Simulation summary

| crystal | space group | case | method | result | observed |
|---|---|---|---|---|---|
| BaB2Se6 | Cmce | temperature: 300, bands: hse06, carriers: holes, doping: 19 | phonons at Γ and the response to a field (r2SCAN+rVV10) | static permittivity, as AMSET was given it 13.1; polar phonon's effective energy 9 meV | - |
| wurtzite BAs | P63mc | - | HSEsol | calculated band gap 1.68 eV | BAs (cubic, F-43m): band gap 1.81 eV |
| Hf2TiB6 | P6/mmm | - | r²SCAN | volume 9.4 Å³/atom | - |
| Sb(BO3)(TeO3) | P31c | - | a fit to the RPA's screening (on r2SCAN's bands) | inverse range of the screening 1.38 Å⁻¹ | - |
| Ba2U2O7 | Imma | - | r2SCAN+U | bulk modulus 112 GPa | - |
| TaVO5 | Cc | - | r2SCAN+U+rVV10 | bulk modulus 132 GPa | - |
| Ti6C5 | C2/m | - | r²SCAN | magnetic moment 0.00 μB/atom | - |
| KBaBi2O6 | Fm-3m | - | r2SCAN+rVV10 | least plasma energy over polarisations 4.01 eV; ratio of the second-greatest to the greatest of the three principal plasma energies 1; share of sunlight that a flat surface absorbs 54 %; transmittance of daylight through a film 200 nm thick 17 %; plasmonic quality −ε1/ε2 at 555 nm 0.00; reflectance at 555 nm 8 % | - |
| Al3Ge | Pmma | nonmagnetic calculation | r²SCAN | volume 17.7 Å³/atom | - |
| La6Mg23Bi (111) | Fm-3m | - | r²SCAN | surface energy 0.90 J/m2 | - |
| ZrRhSn | P-62c | - | r²SCAN | density 9.12 g/cm³; energy above competing phases -32 meV/atom; cohesive energy 5.64 eV/atom; states at Fermi level 0.40 per eV per atom | - |
| YSnRuO6 | Pna21 | - | r²SCAN | volume 12.0 Å³/atom | - |
| K3TaNb2B6O18 | Pc | - | HSE06, on the structure from r2SCAN, of the electrons alone, at long wavelengths | birefringence in HSE06 0.018; refractive index in HSE06 1.737 | - |
| BS | P63/mmc | - | optB86b-vdW | magnetic moment 0.00 μB/atom | - |
| BaTi2VCo3Sb4 | R3m | - | r²SCAN | magnetic moment 0.00 μB/atom | - |
| 3R-CuRhO2 | - | - | r²SCAN | calculated least direct gap 1.47 eV | - |
| Ba3Sc2Ir2O12 (100) | Pn-3m | - | r²SCAN | work function 4.14 eV | - |
| AcP | Fm-3m | temperature: 300, bands: hse06, carriers: electrons, doping: 19 | AMSET without the carriers' screening of phonons (r2SCAN's bands fitted to HSE06's, with spin-orbit coupling) | Seebeck coefficient with 10¹⁹ electrons per cm³ at 300 K by AMSET -195 μV/K; peak power factor with electrons at 300 K by AMSET 11.9 μW/(cm K²); peak power factor with electrons at 300 K by AMSET along the best axis 11.9 μW/(cm K²); ratio of the best axis's peak power factor with electrons at 300 K by AMSET to the worst axis's at that doping 1.0; peak figure of merit with electrons at 300 K for an assumed lattice 0.28 | - |
| gamma-BiB3O6 | - | - | r²SCAN | formation energy -2.28 eV/atom | - |
| Mg30NiCrO32 | P4/mmm | - | Boltzmann equation in r2SCAN+U | mean width of the phonons, as a share of their frequency, at 300 K by the Boltzmann equation in r2SCAN+U 1.27 % | - |
| GaSbS | Pnma | - | r2SCAN+rVV10 | magnetic moment 0.00 μB/atom | - |
| BeCrP2O7 | P21 | - | r2SCAN+U | density 3.00 g/cm³; energy above competing phases 71 meV/atom | - |
| WB4 (10-10) | P63/mmc | - | r²SCAN | work function 5.37 eV | - |
| MgGa2SnAs4 | I-42m | - | perturbation theory (r2SCAN) | electronic permittivity, as AMSET was given it 11.0 | - |